Computed values

PET-OMat-S+D3(BJ) (machine-learned potential) predicts that CuAu-ordered InGaP2 in P-4m2, no. 115 (+3% biaxial strain in the (001) plane) has a V/N of 23.4 Å^3/atom.
PBEsol gives tetragonal CdZn2Se3 in I-4m2, no. 119 a V/N of 24.2 Å^3/atom.